Calculated properties

compound, system, method, remark, result
[BaCl(OH)(H2O)7] dissolved in water, "distorted tricapped trigonal prismatic, singlet", B3LYP-D4/C-PCM with no outer waters, -, harmonic wavenumber of the highest-frequency mode 3845 cm-1
V_O + Cl near the interface of a-Al2O3 on a-InGaZnO4, 6.4 angstroms inside the InGaZnO4 (amorphous) from interface 1, TASK, one site in one model; the glass itself may hold the carrier; includes a wider rearrangement of the stack; the same calculation in HSE06 missed its lab check, (+3/+1) charge transition level above the a-InGaZnO4 VBM 0.07 eV